Simulation summary

r2SCAN gives the V_Sb× defect in Pd3Mg2Sb [P-3m1] (Sb-rich) a formation energy of 2.15 eV.

r2SCAN gives Al2SrO4 [Pnma] a magnetic moment per atom of 0.00 μ_B/atom.

r2SCAN predicts that Mn2Nb9Ge8 [Pnma] has a D_calc of 8.13 g/cm^3, an E_hull (compound itself excluded from the hull) of 44 meV/atom, a cohesive energy of 5.45 eV per atom and a D(E_F) of 0.44 per eV per atom.

the study of a defect (r2SCAN, against HSE06's band edges) gives the Rh_Ti defect in Ruddlesden–Popper Ti3Sr4O10 a ΔH_f of the defect at E_F = E_VBM + E_g/2 in its most favorable growth limit of -0.24 eV.

r2SCAN gives Y2SiTe [R-3m] a D_calc of 5.02 g/cm^3, an E_hull (compound itself excluded from the hull) of 9 meV/atom, a cohesive energy of 5.10 eV per atom and a D(E_F) of 0.11 per eV per atom.

r2SCAN predicts that GaCoY [Pnma] has a magnetic moment per atom of 0.00 μ_B/atom.

r2SCAN, from the Fermi surface predicts that AlCuTm [P-62m] has an average unscreened plasma frequency of 4.16 eV.

r2SCAN predicts that a (010)-oriented surface of Pd2CoTe2 [Ibam] has a surface energy per unit area of 0.29 J/m2.

r2SCAN gives Ta5K2O9 [P4/mmm] a magnetic moment per atom of 0.00 μ_B/atom.

PBEsol gives Hf5Sb3 [Pnma] an E_form of -0.53 eV per atom.

r2SCAN gives a (110)-oriented surface of CdAu2Zr [Fm-3m] a surface energy per unit area of 1.31 J/m2.

r2SCAN gives ZnAu3Ba2 [Pmm2] a D_calc of 9.13 g/cm^3, an E_hull (compound itself excluded from the hull) of -9 meV/atom, a cohesive energy of 3.36 eV per atom and a D(E_F) of 0.59 per eV per atom.

r2SCAN predicts that Fe3Cr [Pm-3m] has an atomic volume of 11.9 Å^3/atom.

r2SCAN predicts that In3Pt4La2 [C2/m] has a magnetic moment per atom of 0.00 μ_B/atom.

r2SCAN predicts that the H_i defect in InLa3Ge [Fmm2] has a binding energy E_b of one inserted H atom of 0.59 eV, a lattice volume expansion due to a single hydrogen interstitial of 2.5 Å3 and a H-induced change in net cell magnetic moment (one atom added) of -0.01 μB.

r2SCANh gives Ag8Zn16PoB8O31 [Cm] (no spin) an atomic volume of 10.7 Å^3/atom.

r2SCAN+U predicts that MoMg3O6 [R3] has a D_calc of 4.20 g/cm^3 and an E_hull (compound itself excluded from the hull) of 40 meV/atom.

r2SCAN, Reuss's bound at 300 K predicts that chalcopyrite MgSiAs2 has a B_R (300 K, r2SCAN) of 63.7 GPa.

an optimally tuned hybrid (PBE-based) gives AlCu2BSe4 [I-4] a tuned short-range exact-exchange mixing parameter of 25.9 % and a spread Ω of the Wannier function used in the optimal tuning of 4.27 Å².

r2SCAN predicts that a (01-18)-oriented surface of Sb8Se3 [R-3m] (remark: perhaps lowered by a distortion) has a surface energy per unit area of 0.34 J/m2.

PBEsol predicts that PdRh3La6 [P21/m] has an average surface energy γ_avg of the Wulff particle of 0.77 J/m2, a surface area fraction of the dominant form on the equilibrium crystal shape of 26 %, a degree of flatness of the equilibrium particle shape of 1.278, a Wulff shape elongation of 1.12, a sphericity of the Wulff shape of 0.91 and a 5 nm particle formation energy of -0.393 eV per atom.

r2SCAN predicts that Mn7PbO12 [Im-3] has an atomic volume of 10.2 Å^3/atom.

HSE06 gives TiHfO4 [Cmmm] a theoretical band gap E_g of 3.74 eV. In experiments on TiHfO4 (orthorhombic, Pbcn), the optical gap is 3.42 eV (nanostructure, nanocrystalline sputtered film, allowed indirect transition, optical transmission).

the study of a defect in HSE06 (with r2SCAN+rVV10's lattice and size correction) gives the Cl_S defect in Rb2SHBr [P21/m] an E_A − E_VBM of the defect (HSE06) of 2.69 eV, a deepest defect energy level above the VBM or below the CBM, whichever is closer (DFT-HSE06) of 1.86 eV and a dopant donor level below the CBM (HSE06) of 1.86 eV.

r2SCAN gives the (10-10) surface of Ca2RhZn6 [P-3m1] a work function Φ of 2.88 eV.

HSE06 gives zircon-type YAsO4 a theoretical E_g (direct) of 6.10 eV and a bandgap calculated with spin–orbit coupling (SOC) of 6.10 eV.

r2SCAN gives Fe7Si4O16 [P21/c] an E_form of -2.10 eV per atom.

r2SCAN+rVV10 predicts that MgLi4Sb2 [R-3m] has a modulus of rigidity of 24 GPa and an elastic modulus of 58 GPa.

r2SCAN predicts that a (0001)-oriented surface of V2C [P-3m1] has a work function Φ of 4.77 eV.

r2SCAN gives pyrochlore Ti2Lu2O7 [Fd-3m] an electron polaron hopping barrier of 0.10 eV.

HSE06 gives CaTiO3 [R3c] a theoretical E_g (direct) of 4.49 eV. Experiment gives CaTiO3 (orthorhombic perovskite, Pnma) a smallest direct gap of 3.5 eV (Gamma-Gamma, approximate).

r2SCAN gives the V_O× defect in SnHf15O32 [P1] (O-rich) a formation energy of 4.74 eV.